Crystal; System; Theory; Remark; Transition-state energy (relative to the separated reactants) [eV]; Activation barrier (from the adsorbed state) [eV]
amorphous HfO2 surface with an OH density of 6.7 nm⁻²; "reaction O-[C3H9Si]* + InMe3 → O-InMe2* + [C3H9Si]Me (InMe3 = trimethylindium) at a full inhibitor layer of (dimethylamino)trimethylsilane (bound by SiMe3(NMe2) + H* → SiC3H9* + C2H7N; 2.5 per nm²), lateral cell area: 1.19 nm²"; ωB97M-V//r²SCAN+rVV10; "not checked against measurements; from a constrained structure, not a true saddle; one patch of a glass that a learned potential made"; 0.84; 1.73